Computed values

[HISS] AlIn6GaN8 (space group P3m1): calculated smallest direct gap = 1.764 eV
[DFT-r2SCAN] SnK2GeBr6 (space group #146), lattice parameters set to Ag2SnGeBr6 values (remark: doubtful: this method may have relaxed the cell to another structure than the given one): orientationally averaged electronic relative permittivity ε_r,∞ = 5.177
[PET-MAD-S 1.6 (machine-learned potential)] HfLu2O5 (space group #63) (remark: without LO-TO splitting): highest Γ-point phonon frequency = 708 cm-1
[HSEsol] PbSn4GeSi2 (space group #8), +1.5% (001) biaxial strain: calculated E_g = 0.00 eV